compound  system  method  remark  result
Al(CH3)2Cl adsorbed on Ni(111)  -  rev-vdW-DF2  a bond is so stretched that an adsorbate may be little more than its pieces; a pose with a barely broken bond is lower; some starts fell apart, so it may be short-lived  minimum adsorbate–surface Al–Ni distance 2.33 Å; minimum adsorbate–surface C–Ni distance 2.14 Å; minimum adsorbate–surface Cl–Ni distance 2.29 Å; max. Al-C bond length (adsorbate) 2.13 Å
Al(N(CH3)2)(acac) adsorbed on Al/Ni-terminated NiAl(110)  acac: acetylacetonate  rev-vdW-DF2  -  minimum adsorbate–surface Al–Ni distance 2.30 Å; minimum Al(ads)-Al(surf) bond distance 2.85 Å; minimum adsorbate–surface N–Al distance 2.08 Å; longest C–C bond in the adsorbed species 1.49 Å; adsorbate Al–O bond length 1.83 Å; adsorbate C–O bond length 1.30 Å